| crystal | space group | case | method | result |
|---|---|---|---|---|
| 3R-MoS₂ | R3m, No. 160 | Ge incorporated on the Mo sublattice | HSE06 hybrid DFT | distance between Ge and its nearest neighbor S in the 0 charge state 2.40 Å; magnitude of the Ge displacement from its lattice site for defect charge 0 0.01 Å; distance between Ge and its nearest neighbor S in the -1 charge state 2.38 Å; magnitude of the Ge displacement from its lattice site for defect charge -1 0.01 Å; distance between Ge and its nearest neighbor S in the -2 charge state 2.40 Å; magnitude of the Ge displacement from its lattice site for defect charge -2 0.00 Å |
| cubic CdS | F4̄3m, No. 216 | Ge incorporated on the S sublattice | DD-RSH-CAM | distance between Ge and its nearest neighbor S in the +4 charge state 2.35 Å; magnitude of the Ge displacement from its lattice site for defect charge +4 2.21 Å; distance between Ge and its nearest neighbor S in the +2 charge state 2.38 Å; magnitude of the Ge displacement from its lattice site for defect charge +2 1.70 Å; distance between Ge and its nearest neighbor Cd in the 0 charge state 2.59 Å; magnitude of the Ge displacement from its lattice site for defect charge 0 0.08 Å |